Calculated properties

HSE06 gives ScSbSTe2 in R3m a computed band gap of 1.25 eV.
PW91 predicts that LaBiAl2O6 in R32 has a computed band gap of 2.76 eV.
GW (G0W0@PBE) predicts that MoSTe in R3m has a computed band gap of 0.57 eV.
GW (G0W0@PBE) gives CdZn3S2Se2 in P3m1 a computed band gap of 1.51 eV.
LDA predicts that V13Ni3 in P4/mmm has a computed band gap of 0.00 eV.
LDA predicts that TiMoSi2 in P2_1/m has a computed band gap of 0.00 eV.
PBE gives Si5CGe4 in R3m a computed band gap of 0.00 eV.
Experiment gives In0.5Ga0.5As (alloy) a band gap of 0.8 eV (polycrystal, 100 K, direct, n = 5e16 to 2.5e18 cm-3, photoconductivity). B3LYP gives CuAu-I ordered In0.5Ga0.5As (remark: doubtful: the run may have ended in a false, metastable or unconverged electronic or spin state) a computed band gap of 0.33 eV.